Compound; Space group; Case; experimental value; Method; Remark; Result
scandium arsenide; -; thin film exposing the (001) face, approximately 14 Å thick; -; DFT-PBEsol; -; WF 4.36 eV
hexagonal W3VSe8; P-6m2; -; -; r2SCAN+D3(BJ); -; "electronic DOS in a window of about ±0.4 eV centered on the Fermi energy 0.126 states/eV per atom; spin polarization near E_F -18.36 %; largest atomic spin magnetic moment 1.117 μB"
tetragonal YScTe(1 0 0) surface; P4/nmm; t_film = 8.4 Å; -; PET-OMat-S (machine-learned potential); -; surface formation energy 0.83 J/m^2
hexagonal Mg2CoSn(0001) surface; P6_3/mmc; t_film = 8.6 Å; -; DFT-r2SCAN; -; "mean nearest-neighbour distance 2.678 Å; film thickness (nucleus to nucleus) 7.102 Å; shortest interatomic distance 2.537 Å"
orthorhombic LaLu2AlO6(0 1 0) surface; Pmn2_1; t_film = 11.1 Å; -; HISS; -; electron affinity 1.33 eV
trigonal LiTl2TiCl6(10-10) surface; P-3m1; t_film = 5.9 Å; -; MS-PBEl; -; largest atomic spin magnetic moment 0.896 μB
cubic tin dioxide(0 0 1) surface; Fd-3m; t_film = 6.7 Å; SnO2 (P42/mnm): ionisation energy = 8.6 eV; DFT-r2SCAN; -; ionization energy 6.52 eV
trigonal TiSiC2; P3m1; -; -; DFT-PBEsol; -; theoretical bandgap energy 1.04 eV
monoclinic Mg2ZnV2O8; C2/m; -; -; DFT (LDA); -; formation enthalpy -2.76 eV per atom
orthorhombic Ti3SiO(1 1 0) surface; Cmcm; t_film = 6.0 Å; -; SevenNet-l3i5 (machine-learned potential); -; surface formation energy 1.68 J/m^2
C15 TaCo2; Fd-3m; Mo substituting for Co, 1 in 16; -; DFT-PBEsol; doubtful: two programs disagree under PBEsol; cell spin magnetic moment 0.377 μB
trigonal BaTlAs(11-20) surface; P3m1; t_film = 6.9 Å; -; HISS+SOC; doubtful: it includes the strain energy of another functional's geometry; surface formation energy 0.46 J/m^2
zinc-blende barium sulfide; -; -; BaS (Fm-3m): bulk modulus = 55.1 GPa (powder, isothermal, pressure derivative assumed 5.5, static compression); BEEF-vdW; -; K_0 27 GPa
Bi3Te2Se2; C2/m; -; -; DFT-PBEsol; -; volume 32.3 A^3/atom
BaZnOS; P3m1; Cl substituting for O, 1 in 9; -; DFT-PBEsol; doubtful: two programs disagree under PBEsol; substitutional energy 2.74 eV
Cu2Al3; P-3m1; Sc substituting for Al (6-fold site), 1 in 27; -; DFT-r2SCAN; -; "unit cell dimension a 4.138 Å; c 4.977 Å; average distance from the impurity site to the 6 nearest atoms 2.612 Å; lattice volume change on a per-atom basis 1.419 %"